First-principles data

According to DFT-HSE06, MgAu2Al (#139) has an electronic density of states near the Fermi level (within about 0.4 eV) of 0.218 states/eV per atom.

According to GW (G₀W₀@r²SCAN), PtSi3As2 (#1) has a computed largest eigenvalue gap in the neighborhood of the Fermi level of 0.927 eV and a computed occupied-unoccupied gap of 0.927 eV.

According to HISS, Sc3In3Ga2N8 (#12) has a computed largest eigenvalue gap in the neighborhood of the Fermi level of 3.063 eV and a computed occupied-unoccupied gap of 3.063 eV.

At the DFT-PBEsol level, La4Al3FeC4N4 (#121) shows a formation energy per atom of -0.52 eV atom⁻¹.